Computed values

scalar-relativistic MP2 run on Sc–Mo pair (neutral atoms, isolated), lowest unrestricted SCF solution located (remark: less sure, as one determinant describes the pair poorly; unlike r2SCAN's) finished: number of unpaired electrons (nα − nβ) at r = 1.8 Å = 1, number of unpaired electrons (nα − nβ) at r = 2 Å = 1
scalar-relativistic LDA run on an isolated pair of neutral Ar and Nb atoms, lowest electronic state found, spin-unrestricted (remark: unlike r2SCAN's) finished: number of unpaired electrons (nα − nβ) at r = 0.5 Å = 1, number of unpaired electrons (nα − nβ) at r = 1.2 Å = 3, number of unpaired electrons (nα − nβ) at r = 1.4 Å = 3, number of unpaired electrons (nα − nβ) at r = 1.5 Å = 3, number of unpaired electrons (nα − nβ) at r = 1.6 Å = 3
scalar-relativistic r²SCAN run on Mn–Hf pair (neutral atoms, isolated), lowest unrestricted SCF solution located finished: number of unpaired electrons (nα − nβ) at r = 0.3 Å = 3, number of unpaired electrons (nα − nβ) at r = 0.35 Å = 3, number of unpaired electrons (nα − nβ) at r = 0.4 Å = 3, number of unpaired electrons (nα − nβ) at r = 0.45 Å = 1, number of unpaired electrons (nα − nβ) at r = 0.5 Å = 1, number of unpaired electrons (nα − nβ) at r = 0.6 Å = 1
scalar-relativistic ωB97M-V run on Nb–Ta pair (neutral atoms, isolated), lowest unrestricted SCF solution located (remark: unlike r2SCAN's) finished: number of unpaired electrons (nα − nβ) at r = 1.6 Å = 0.00, number of unpaired electrons (nα − nβ) at r = 2 Å = 2
scalar-relativistic ωB97M-V run on Ru–Re pair (neutral atoms, isolated), lowest unrestricted SCF solution located (remark: unlike r2SCAN's) finished: number of unpaired electrons (nα − nβ) at r = 1.8 Å = 1
scalar-relativistic r²SCAN run on As–Xe pair (neutral atoms, isolated), lowest unrestricted SCF solution located finished: number of unpaired electrons (nα − nβ) at r = 2.4 Å = 1, number of unpaired electrons (nα − nβ) at r = 2.6 Å = 3, number of unpaired electrons (nα − nβ) at r = 2.8 Å = 3, number of unpaired electrons (nα − nβ) at r = 3 Å = 3, number of unpaired electrons (nα − nβ) at r = 3.25 Å = 3, number of unpaired electrons (nα − nβ) at r = 3.5 Å = 3
scalar-relativistic r²SCAN run on Ca–Ga pair (neutral atoms, isolated), lowest unrestricted SCF solution located finished: number of unpaired electrons (nα − nβ) at r = 0.5 Å = 1, number of unpaired electrons (nα − nβ) at r = 0.6 Å = 3, number of unpaired electrons (nα − nβ) at r = 0.7 Å = 3, number of unpaired electrons (nα − nβ) at r = 0.8 Å = 3, number of unpaired electrons (nα − nβ) at r = 0.9 Å = 3, number of unpaired electrons (nα − nβ) at r = 1 Å = 3
scalar-relativistic r²SCAN run on Sc–Au pair (neutral atoms, isolated), lowest unrestricted SCF solution located finished: number of unpaired electrons (nα − nβ) at r = 2.2 Å = 2
scalar-relativistic PBE0 run on an isolated pair of neutral Ar and Hf atoms, lowest electronic state found, spin-unrestricted (remark: unlike r2SCAN's) finished: number of unpaired electrons (nα − nβ) at r = 0.4 Å = 0.00, number of unpaired electrons (nα − nβ) at r = 1 Å = 0.00, number of unpaired electrons (nα − nβ) at r = 1.1 Å = 2, number of unpaired electrons (nα − nβ) at r = 1.2 Å = 2, number of unpaired electrons (nα − nβ) at r = 1.3 Å = 2, number of unpaired electrons (nα − nβ) at r = 1.4 Å = 2
scalar-relativistic r²SCAN run on Ga–I pair (neutral atoms, isolated), lowest unrestricted SCF solution located finished: number of unpaired electrons (nα − nβ) at r = 0.3 Å = 0.00, number of unpaired electrons (nα − nβ) at r = 0.35 Å = 0.00, number of unpaired electrons (nα − nβ) at r = 0.4 Å = 2, number of unpaired electrons (nα − nβ) at r = 0.45 Å = 4, number of unpaired electrons (nα − nβ) at r = 0.5 Å = 4, number of unpaired electrons (nα − nβ) at r = 0.7 Å = 0.00
scalar-relativistic r²SCAN run on an isolated pair of neutral B and As atoms, lowest electronic state found, spin-unrestricted finished: number of unpaired electrons (nα − nβ) at r = 0.125 Å = 0.00, number of unpaired electrons (nα − nβ) at r = 0.15 Å = 0.00, number of unpaired electrons (nα − nβ) at r = 0.2 Å = 0.00, number of unpaired electrons (nα − nβ) at r = 0.25 Å = 0.00, number of unpaired electrons (nα − nβ) at r = 0.3 Å = 0.00, number of unpaired electrons (nα − nβ) at r = 0.35 Å = 0.00
scalar-relativistic r²SCAN run on Ti–Re pair (neutral atoms, isolated), lowest unrestricted SCF solution located finished: number of unpaired electrons (nα − nβ) at r = 0.3 Å = 3, number of unpaired electrons (nα − nβ) at r = 0.35 Å = 3, number of unpaired electrons (nα − nβ) at r = 0.4 Å = 1, number of unpaired electrons (nα − nβ) at r = 0.45 Å = 1, number of unpaired electrons (nα − nβ) at r = 0.5 Å = 1, number of unpaired electrons (nα − nβ) at r = 0.6 Å = 1
scalar-relativistic r²SCAN run on an isolated pair of neutral Sb and Xe atoms, lowest electronic state found, spin-unrestricted finished: number of unpaired electrons (nα − nβ) at r = 0.35 Å = 3, number of unpaired electrons (nα − nβ) at r = 0.4 Å = 3, number of unpaired electrons (nα − nβ) at r = 0.45 Å = 1, number of unpaired electrons (nα − nβ) at r = 0.5 Å = 1, number of unpaired electrons (nα − nβ) at r = 0.6 Å = 3, number of unpaired electrons (nα − nβ) at r = 0.7 Å = 1
scalar-relativistic CCSD(T) run on single gas-phase pair of neutral Ru atoms, lowest unrestricted SCF solution located (remark: unlike r2SCAN's) finished: number of unpaired electrons (nα − nβ) at r = 0.7 Å = 4, number of unpaired electrons (nα − nβ) at r = 2 Å = 0.00
scalar-relativistic r²SCAN run on an isolated pair of neutral B and K atoms, lowest electronic state found, spin-unrestricted finished: number of unpaired electrons (nα − nβ) at r = 1.3 Å = 2, number of unpaired electrons (nα − nβ) at r = 1.4 Å = 2, number of unpaired electrons (nα − nβ) at r = 1.5 Å = 2, number of unpaired electrons (nα − nβ) at r = 1.6 Å = 2, number of unpaired electrons (nα − nβ) at r = 1.8 Å = 2, number of unpaired electrons (nα − nβ) at r = 2 Å = 2
scalar-relativistic ωB97M-V run on Zn–In pair (neutral atoms, isolated), lowest unrestricted SCF solution located (remark: unlike r2SCAN's) finished: number of unpaired electrons (nα − nβ) at r = 1.5 Å = 1
scalar-relativistic r²SCAN run on Nb–W pair (neutral atoms, isolated), lowest unrestricted SCF solution located finished: number of unpaired electrons (nα − nβ) at r = 1.4 Å = 1, number of unpaired electrons (nα − nβ) at r = 1.5 Å = 1, number of unpaired electrons (nα − nβ) at r = 1.6 Å = 1, number of unpaired electrons (nα − nβ) at r = 1.8 Å = 1
scalar-relativistic ωB97M-V run on Ag–Te pair (neutral atoms, isolated), lowest unrestricted SCF solution located (remark: unlike r2SCAN's) finished: number of unpaired electrons (nα − nβ) at r = 0.35 Å = 1
scalar-relativistic ωB97M-V run on Be–Kr pair (neutral atoms, isolated), lowest unrestricted SCF solution located (remark: unlike r2SCAN's) finished: number of unpaired electrons (nα − nβ) at r = 0.45 Å = 0.00, number of unpaired electrons (nα − nβ) at r = 0.6 Å = 0.00
scalar-relativistic r²SCAN run on an isolated pair of neutral H and Lu atoms, lowest electronic state found, spin-unrestricted finished: number of unpaired electrons (nα − nβ) at r = 1.3 Å = 0.00, number of unpaired electrons (nα − nβ) at r = 1.4 Å = 0.00, number of unpaired electrons (nα − nβ) at r = 1.5 Å = 0.00
scalar-relativistic r²SCAN run on Al–Ar pair (neutral atoms, isolated), lowest unrestricted SCF solution located finished: number of unpaired electrons (nα − nβ) at r = 0.4 Å = 1, number of unpaired electrons (nα − nβ) at r = 0.45 Å = 3, number of unpaired electrons (nα − nβ) at r = 0.5 Å = 3, number of unpaired electrons (nα − nβ) at r = 0.6 Å = 1, number of unpaired electrons (nα − nβ) at r = 0.7 Å = 1, number of unpaired electrons (nα − nβ) at r = 0.8 Å = 1
scalar-relativistic r²SCAN run on La–Os pair (neutral atoms, isolated), lowest unrestricted SCF solution located finished: number of unpaired electrons (nα − nβ) at r = 1.5 Å = 1, number of unpaired electrons (nα − nβ) at r = 1.6 Å = 1, number of unpaired electrons (nα − nβ) at r = 1.8 Å = 1, number of unpaired electrons (nα − nβ) at r = 2 Å = 1
scalar-relativistic LDA run on C–I pair (neutral atoms, isolated), lowest unrestricted SCF solution located (remark: unlike r2SCAN's) finished: number of unpaired electrons (nα − nβ) at r = 0.8 Å = 1, number of unpaired electrons (nα − nβ) at r = 1 Å = 1
scalar-relativistic r²SCAN run on an isolated pair of neutral Cs and Au atoms, lowest electronic state found, spin-unrestricted finished: number of unpaired electrons (nα − nβ) at r = 1.5 Å = 0.00, number of unpaired electrons (nα − nβ) at r = 1.6 Å = 0.00, number of unpaired electrons (nα − nβ) at r = 1.8 Å = 0.00, number of unpaired electrons (nα − nβ) at r = 2 Å = 0.00, number of unpaired electrons (nα − nβ) at r = 2.2 Å = 0.00, number of unpaired electrons (nα − nβ) at r = 2.4 Å = 0.00